AuInS2 in P-4m2, No. 115 by SOGGA (remark: without LO-TO splitting) => highest-frequency Γ mode without LO–TO splitting 292 cm-1